DFT results

Cd3HgSe4 (R3m), neutral Se vacancy (site 1 of 4), 32-atom cell, from the pure elements | rev-vdW-DF2 (remark: doubtful: it includes the strain energy of another functional's geometry) | defect formation energy 2.18 eV
TaSi2C3 (P3m1), neutral Si vacancy (site 2 of 4), 48-atom cell, from the pure elements | r²SCAN | defect formation energy 6.35 eV
Sn4Ge7Si (P3m1), neutral Va_Sn center (site 3 of 4), pure-element reservoirs, 36-atom supercell | r²SCAN | defect formation energy 2.54 eV
Cd3SSe2 (Cm), neutral Cd vacancy (site 1 of 6), 36-atom cell, from the pure elements | MACE-MPA-0 (machine-learned potential) | defect formation energy 2.15 eV
TiGeO4 (P-421m), neutral Ge vacancy, 24-atom cell, from the pure elements | GGA-PBE | defect formation energy 9.87 eV
Ga5BAs6 (Pmm2), neutral Ga vacancy (site 2 of 3), 24-atom cell, from the pure elements | PET-OMat-S+D3(BJ) (machine-learned potential) | defect formation energy 2.77 eV
ordered Zr0.5Ti0.5N (Cmmm), neutral Va_Ti center (site 2 of 2), pure-element reservoirs, 32-atom supercell | PET-MAD-S 1.6 (machine-learned potential) | defect formation energy 3.13 eV
Ni3Co4VSi4 (Pm), neutral Si_Ni center (site 3 of 3), pure-element reservoirs, 24-atom supercell | PET-OMat-S (machine-learned potential) | defect formation energy 0.33 eV
Ni3PSn2Cl (R3m), neutral Va_Cl center, pure-element reservoirs, 28-atom supercell | GGA-PBE | defect formation energy 1.25 eV
Al6Cu3Pt (P3m1), neutral Al_Cu center (site 2 of 3), pure-element reservoirs, 30-atom supercell | GGA-PBEsol | defect formation energy 1.49 eV
AlGaInP3 (Cm), neutral Va_Ga center, pure-element reservoirs, 36-atom supercell | GGA-PBE | defect formation energy 4.47 eV
ordered Ga0.25Al0.75N (Pmc2_1), neutral H_i center, pure-element reservoirs, 32-atom supercell | GGA-PBE | defect formation energy 3.22 eV